| Crystal | Space group | Case | Functional | Remark | Result | observed |
|---|---|---|---|---|---|---|
| O6Si2Zr | C222, #21 | - | DFT (r2SCAN) | - | volume 17 Å³/atom | - |
| Al4C2SO | Pm | - | hybrid DFT (HSE06) | - | computed band gap 0.9 eV | - |
| rocksalt InN | - | - | DFT (PBE) | doubtful: it includes the strain energy of another functional's geometry | formation energy 0.3 eV/atom | InN (wurtzite, P63mc): formation enthalpy -19.3 kJ/mol |
| ordered Ge0.25Si0.75 | P2_1/m, #11 | H_i^{0}, in the germanium-rich limit, using a cell of 32 atoms | DFT (PBEsol) | doubtful: it includes the strain energy of another functional's geometry | formation energy 1.3 eV | - |
| CSiZr2 | Pmc2_1, #26 | - | DFT (r2SCAN) | - | lattice constant a 3.416 Å; lattice constant b 5.066 Å; lattice constant c 6.780 Å | - |
| ordered Ta0.5Nb0.5As0.5P0.5 | Imm2, #44 | (010) face, 3.4 Å thick film | DFT (PBE) | - | electron affinity 4.7 eV | - |
| BiO2Y2 | I4/mmm, #139 | -0.75% biaxial strain in the (001) plane, indexed on the ordered cell | DFT (PBEsol) | - | lattice constant a 3.808 Å; lattice constant c 13.41 Å | unstrained BiO2Y2 (ThCr2Si2 type, I4/mmm): a = 3.872, c = 13.235 Å (polycrystal, nominal O content x = 1.4, reductive, powder XRD Rietveld) |
| Ni2TlSe2 | I4/mmm | Cl substituting for Se, 1 in 10 | DFT (PBEsol) | - | density of states within about 0.4 eV of the Fermi level 0.686 states/eV per atom | - |